r²SCAN ΔSCF on r²SCAN+rVV10 geometries predicts that an N atom (in C4H13HfN2O; bonded to 2 C and Hf; one of 2 alike) of the adsorbed product of the step O-Hf(NMe2)3* + H2O → O-Hf(NMe2)2(OH)* + HNMe2 (earlier: Hf(NMe2)4 binds at O-H and loses NMe2 as HNMe2) on hydroxylated m-HfO2(001) slab with 7.6 bridge-bonded OH per nm² of surface (adsorbed at an areal density of 0.95/nm²) (remark: its lab check passed, but had no case like this; the product may have lower forms) has a N 1s binding energy (referenced to the vacuum level of the adsorbate-free surface, calibrated to one measured line) of 402.46 eV.

r²SCAN ΔSCF on r²SCAN+rVV10 geometries predicts that an N atom (in C4H11N2Sb; bonded to 2 C and Sb; accepting an H bond from O) of the adsorbed product of the step O-Sb(NMe2)2* + H → O-Sb(NMe2)(NMeCH2)* + H2 (earlier: Sb(NMe2)3 binds at O-H and loses NMe2 as HNMe2) on (101)-oriented α-cristobalite SiO2 with a single-silanol surface concentration of 4.9 × 10¹⁴ cm⁻² (adsorbed at an areal density of 0.61/nm²) (remark: its lab check passed, but had no case like this; the product may have lower forms; less sure, as electrons probably drifted into a level that the hole pulls down) has a N 1s binding energy (referenced to the vacuum level of the adsorbate-free surface, calibrated to one measured line) of 404.09 eV.